Computed values

RPBE//rev-vdW-DF2 predicts that CH3NCCH2 adsorbed on Si-terminated NiSi2(111) (remark: the same calculation in rev-vdW-DF2 missed its lab check) has an adsorption energy (negative if bound) of -1.09 eV and a formation energy (against CH4(g), NH3(g) and H2(g)) of 4.28 eV.
rev-vdW-DF2 gives CH3C(O)CHC(CH2)O on Ni/Si-terminated NiSi(111) (remark: this method missed its lab check) a formation energy (against CH4(g), H2O(g) and H2(g)) of 3.44 eV.
r2SCAN+SOC + Boltzmann transport with a constant relaxation time predicts that rhombohedral Hf2Be17 (R-3m) (crystal structure from r2SCAN) (remark: the same calculation in r2SCAN missed its lab check on Hall coefficients for a constant mean free path) has an ordinary weak-field Hall coefficient at 295 K (negative if electron-like) (field along a) of 2.92 ×10⁻¹⁰ m³/C, an ordinary weak-field Hall coefficient at 295 K (negative if electron-like) (field along c) of 1.81 ×10⁻¹⁰ m³/C and an ordinary weak-field Hall coefficient at 295 K (negative if electron-like) (averaged over directions) of 2.55 ×10⁻¹⁰ m³/C.
DD-r2SCAN predicts that a Cu_Ga center in monoclinic Ga2O3 (gallium site having 6 oxygen neighbours, mean distance 2.00 Å, excess of spin-up over spin-down worth 3 μB at charge +1 and 2 μB at charge 0) has a transition level above valence band (+1/0) of 0.99 eV and a transition level below conduction band (+1/0) of 4.55 eV.
rev-vdW-DF2 gives CH3C(CH2)OH(ads) → CH3C(CH)OH(ads) + H(ads) on the Ni(111) surface (remark: this method missed its lab check) an activation barrier from the adsorbed reactant of 0.51 eV and an energy of the transition state relative to the gas-phase reactant of -0.61 eV.
r2SCAN+rVV10 on rev-vdW-DF2 geometries gives an ordered monolayer of the phosphonic acid C8H19O3P (R-PO(OH)2 → RPO3H* + ½ H2, R = octyl) on bare Ta(110) (5.21 molecules per nm², 2 per cell) (remark: this kind of calculation missed its lab check; such changes were mostly too negative) a change in work function on coating of -2.85 eV.
TASK predicts that missing N atom near the interface of a Si3N4 film on Si(111) (2.9 Å deep in the a-Si3N4 layer measured from interface 2, bonded to 3 Si) (remark: one site in one model; a metastable level in HSE06; the same calculation in HSE06 missed its lab check) has a transition level above valence band of Si (+1/0) of 0.98 eV.
HSE06 + Boltzmann transport with a constant mean free path gives hexagonal BaPd5 (P6/mmm) (crystal structure from r2SCAN) (remark: the same calculation in r2SCAN missed its lab check; a component's sign depends on the scattering that is assumed) an ordinary weak-field Hall coefficient at 295 K (negative if electron-like) (field along a) of 0.714 ×10⁻¹⁰ m³/C, an ordinary weak-field Hall coefficient at 295 K (negative if electron-like) (field along c) of 3.62 ×10⁻¹⁰ m³/C and an ordinary weak-field Hall coefficient at 295 K (negative if electron-like) (averaged over directions) of 1.68 ×10⁻¹⁰ m³/C.
RPBE gives a single cobalt adatom on a bare TiC(100) surface (remark: the same calculation in r2SCAN+rVV10 missed its lab check on barriers) a hopping diffusion barrier in the easiest direction of 0.233 eV.
RPBE gives Cl in place of Ni at the NiAl(110) / 3C-SiC(111) (Si-terminated) coincidence interface (areal solute density 1/1.16 nm⁻², commensurate 10:14 surface cells, θ = 10.9°, ε(SiC) = 1.4%, -0.6%) (remark: the same calculation in r2SCAN missed its lab check; an idealized interface, with no sites tried inside the SiC) a Rice-Wang change in the work of separation per solute atom (negative if embrittling) (solute on the NiAl fracture surface) of -2.11 eV.
transition-state theory on rev-vdW-DF2//r2SCAN+rVV10 predicts that the reaction MoCl5 → MoCl4* + Cl* at a full inhibitor layer of methanesulfonic acid (bound by MeSO3H + OH* → CH3SO3* + H2O; 3.6 per nm²) on amorphous Al2O3 film surface with an areal OH density of 7.2/nm² (A = 1.11 nm², P = 10 Pa) (remark: not checked against measurements; a surface atom is drawn up, over an unknown barrier; one patch of a glass that a learned potential made; the product can fall back, so it assumes a further step that takes 1 s; the slab has a lower form; with estimated vibrations) has a log10 of the net rate per site in s⁻¹, ignoring competing reactions (250 °C) of -21.0, a log10 of the net rate per site in s⁻¹, ignoring competing reactions (400 °C) of -16.9 and a log10 of the net rate per site in s⁻¹, ignoring competing reactions (550 °C) of -15.0.
ωB97M-V without VV10//ωB97X-D3(BJ) predicts that gaseous MnOCl (name: chlorooxomanganese) (remark: not checked against measurements; spin-contaminated) has a mean static electronic polarizability of 6.79 Å³.
r²SCAN gives an Y_Si center in beta-Si3N4 (remark: the spin is unsure) a unpaired electrons (charge 0) of 1, a unpaired electrons (charge -1) of 0.0 and a local moment on the Y atom (charge 0, in its PAW sphere) of 0.00 μB.
B3LYP-D4/C-PCM with no outer waters predicts that the [TaF(OH)4(H2O)] species in an aqueous medium (singlet state, octahedral geometry) has a O-H bond length of the most positive H of 0.972 Å, a zero-point energy of 204.1 kJ/mol and a coordination number of Ta of 6.
HISS predicts that Co on Al's site in zinc-blende AlAs (F-43m) (net spin 2 μB at charge 0 and 3 μB at charge -1) (remark: this method missed its lab check) has a transition level above valence band (0/-1) of 0.29 eV and a transition level below conduction band (0/-1) of 2.09 eV.
PBEsol predicts that a free-standing 0.74 nm diameter [110] nanowire of Pt (Fm-3m) (8 atoms per repeat, 300 K, current along the wire) (remark: not checked against measurements; functionals differ widely on its moments; another spin state competes) has a ballistic conductance (Fermi level shifted by -0.2 eV) of 9.68 G₀, a ballistic conductance (Fermi level shifted by -0.1 eV) of 9.44 G₀, a ballistic conductance (Fermi level shifted by +0.1 eV) of 7.19 G₀ and a ballistic conductance (Fermi level shifted by +0.2 eV) of 7.51 G₀.